Computed values

At the r2SCAN meta-GGA level, Mg2Rh2AgZn5 in No. 127 shows an average Mg Bader charge of 1.57 e, an average Rh Bader charge of -1.47 e, an average Ag Bader charge of -0.31 e and an average Zn Bader charge of 0.02 e. At the r2SCAN meta-GGA level, kesterite CZGeS in No. 82 shows an average Cu Bader charge of 0.54 e, an average Zn Bader charge of 0.95 e, an average Ge Bader charge of 1.36 e and an average S Bader charge of -0.85 e. According to r2SCAN meta-GGA, RaPb2AtF5 in No. 129 has an average Ra Bader charge of 1.78 e, an average Pb Bader charge of 1.46 e, an average At Bader charge of -0.61 e and an average F Bader charge of -0.82 e. At the r2SCAN meta-GGA level, EuAu2Ge2 in No. 139 shows an average Eu Bader charge of 1.43 e, an average Au Bader charge of -0.67 e and an average Ge Bader charge of -0.04 e. According to r2SCAN meta-GGA, V2Ni9Ge in P4/mmm has an average V Bader charge of 1.15 e, an average Ni Bader charge of -0.27 e and an average Ge Bader charge of 0.14 e. At the r2SCAN+rVV10 level, Cs4KH3F2 in No. 71 shows an average Cs Bader charge of 0.79 e, an average K Bader charge of 0.86 e, an average H Bader charge of -0.75 e and an average F Bader charge of -0.89 e. According to r2SCAN meta-GGA, HfAg2Zn3 in No. 191 has an average Hf Bader charge of 1.57 e, an average Ag Bader charge of -0.72 e and an average Zn Bader charge of -0.04 e. According to r2SCAN meta-GGA, MnCo2AuN in No. 123 has an average Mn Bader charge of 1.12 e, an average Co Bader charge of 0.64 e, an average Au Bader charge of -0.94 e and an average N Bader charge of -1.46 e. According to r2SCAN meta-GGA, Y2MgRh4P3 in No. 115 has an average Y Bader charge of 1.78 e, an average Mg Bader charge of 1.59 e, an average Rh Bader charge of -0.78 e and an average P Bader charge of -0.68 e. According to r2SCAN meta-GGA, Ba2IrPtGe in No. 129 has an average Ba Bader charge of 1.22 e, an average Ir Bader charge of -0.82 e, an average Pt Bader charge of -1.48 e and an average Ge Bader charge of -0.13 e. According to r2SCAN+rVV10, Rb2Li3Br5 in No. 12 has an average Rb Bader charge of 0.84 e, an average Li Bader charge of 0.90 e and an average Br Bader charge of -0.88 e. According to r2SCAN meta-GGA, VNi8B2 in No. 12 has an average V Bader charge of 1.12 e, an average Ni Bader charge of -0.08 e and an average B Bader charge of -0.25 e. According to r2SCAN meta-GGA, TiZn16 in No. 63 has an average Ti Bader charge of 1.26 e and an average Zn Bader charge of -0.08 e. At the r2SCAN meta-GGA level, Sr3Ni4Ge4 in No. 71 shows an average Sr Bader charge of 1.37 e, an average Ni Bader charge of -0.42 e and an average Ge Bader charge of -0.61 e. According to r2SCAN meta-GGA, Na2Nb3F9 in No. 12 has an average Na Bader charge of 0.93 e, an average Nb Bader charge of 1.66 e and an average F Bader charge of -0.76 e. According to r2SCAN+rVV10, TlInBr3 in No. 14 has an average Tl Bader charge of 0.71 e, an average In Bader charge of 1.00 e and an average Br Bader charge of -0.57 e.